Simulation summary

Compound	Space group	Case	Theory	Remark	Hole effective mass (harmonic mean over directions) [m₀]
La5ScO9	P3m1	-	PBEsol	doubtful	5.107
In3GaSe3S	P3m1	+0.5% biaxial strain in the (0001) plane	GLLB-SC	-	0.223
monoclinic Pb₆S₅Se	P2/m, monoclinic	-	PBEsol	doubtful: the gap is so narrow that the bands may be inverted	0.108
SnCdO2	P4mm	-	r2SCAN+rVV10	-	0.727
monoclinic Ga₃Al₄PAs₆	Cm, monoclinic	-	WC	-	0.167
cubic BaSrHfPbO₆	F4̄3m, cubic	-	RPBE	doubtful	1.309
HfSnF8	P2	-	PBE+D3(BJ)	doubtful	5.223
tetragonal Ge₂Si	I4̄m2, tetragonal	(110) in-plane biaxial strain of +2%, no out-of-plane cell relaxation	GLLB-SC	-	0.101
monoclinic CuP₂	P2₁/c, monoclinic	uniaxial [010] strain of +2.4%	LDA	doubtful	0.415
tetragonal Cu₂CdTiTe₄	I4̄2m, tetragonal	-	PBEsol	doubtful: the gap is so narrow that the bands may be inverted	0.414
hexagonal Ge₃Si₃N₈	P6̄, hexagonal	-	rSCAN	doubtful	5.623
monoclinic Sr₂CdTeO₆	C2/m, monoclinic	lattice parameters set to Sr₂MgTeO₆ values	PBE	doubtful	1.060